| Crystal | Symmetry | Case | Theory | Remark | Result |
|---|---|---|---|---|---|
| Ca₇Bi₃O₂ | I4/mmm | +1.6% biaxial strain in the (001) plane | MS-PBEl | - | density of states within about 0.4 eV of the Fermi level 0.386 states/eV per atom |
| ordered Sn₁.₂₅Si₀.₇₅C | P3m1 | - | DFT (r2SCAN) | - | density of states within about 0.4 eV of the Fermi level 0.265 states/eV per atom |
| NbCu₂CoAl₂ | Pmma | -2% uniaxial strain along [010] | DFT-PBEsol | - | density of states within about 0.4 eV of the Fermi level 0.550 states/eV per atom; energy relative to the unstrained cell 1.357 meV/atom; uniaxial stress, positive in tension -1.803 GPa |
| MgTaPtAu | P4/mmm | - | DFT-PBEsol | - | density of states within about 0.4 eV of the Fermi level 0.589 states/eV per atom |
| Ag₂SnBiTe₄ | Imma | Imma order with 62% unlike pairs | WC | - | density of states within about 0.4 eV of the Fermi level 0.421 states/eV per atom |
| TiTa₃Nb₂Ru₆ | P4mm | - | hybrid DFT (HSE06) | - | density of states within about 0.4 eV of the Fermi level 0.514 states/eV per atom |
| NbV₂S₂Se₄ | P3m1 | spins ferromagnetic | r2SCAN+D3(BJ) | - | density of states within about 0.4 eV of the Fermi level 0.234 states/eV per atom; spin polarisation near the Fermi level -14.27 %; largest spin moment on one atom 1.075 μB |
| ZnMoF₆ | P4/mmm | P4/mmm order with 33% unlike pairs | TASK | - | density of states within about 0.4 eV of the Fermi level 0.287 states/eV per atom; spin polarisation near the Fermi level 80.84 %; largest spin moment on one atom 1.974 μB |
| Fe3GeTe2 | P63/mmc | - | rVV10 | - | density of states within about 0.4 eV of the Fermi level 0.824 states/eV per atom; spin polarisation near the Fermi level -20.56 %; shear modulus (Hill average) 22.95 GPa; Young's modulus (Hill average) 60.04 GPa; elastic constant C11 139.3 GPa; elastic constant C12 79.02 GPa |
| Re3Pt12Cu | P4/mmm | - | hybrid DFT (HSE06) | - | density of states within about 0.4 eV of the Fermi level 0.843 states/eV per atom |
| CuAu₃Ag₂In₄Sn₂ | C2 | - | hybrid DFT (HSE06) | doubtful: a label or description may not fit the structure that was computed | density of states within about 0.4 eV of the Fermi level 0.363 states/eV per atom |
| Cu2ZnSnS4 | Ama2 | - | v2-sregTM | - | density of states within about 0.4 eV of the Fermi level 0.293 states/eV per atom |
| NbGeSi₂O₈ | Pm | - | DFT (r2SCAN) | - | density of states within about 0.4 eV of the Fermi level 0.099 states/eV per atom |
| La₂YNi₉ | R3̄m | +1.12% shear strain between [0001] and [1-100] | DFT (r2SCAN) | - | density of states within about 0.4 eV of the Fermi level 0.927 states/eV per atom; energy relative to the unstrained cell 0.254 meV/atom; shear stress 0.493 GPa |
| Ti₆AlGa₂N₃ | C2/m | on the lattice of Zr6AlGa2N3 | DFT (r2SCAN) | - | density of states within about 0.4 eV of the Fermi level 0.620 states/eV per atom |
| FeCo3Pd | P1 | P1 order | hybrid DFT (HSE06) | - | density of states within about 0.4 eV of the Fermi level 0.317 states/eV per atom; spin polarisation near the Fermi level -36.66 %; largest spin moment on one atom 3.291 μB |